Calculated properties

Compound  Space group  System  Theory  Result
Al<sub>2</sub>CoO<sub>4</sub> spinel  -  Ag dopant on a Co site (Ag<sub>Co</sub>), 1 in 8  DFT (r2SCAN)  lattice constant a 8.125 Å; mean distance from the doped site to its 4 nearest neighbours 2.138 Å; change in volume per atom 1.270 %
CrSe<sub>8</sub>Ta<sub>3</sub>  -  Cl dopant on a Se site (Cl<sub>Se</sub>) (site 3 of 4) in a sheet, 1 in 24  DFT (LDA)  lattice constant a 3.405 Å; lattice constant b 11.61 Å; height between the outermost atoms 3.412 Å; mean distance from the doped site to its 3 nearest neighbours 2.621 Å; change in area per atom 0.465 %
MgCd4SSe4  Imm2  (100) surface, 8.5 Å film  DFT (PBEsol)  ionization energy 5.81 eV
wurtzite AlP  P6<sub>3</sub>mc  (10-10) slab, 13.4 Å film  hybrid DFT (HSE06)  electron affinity 3.68 eV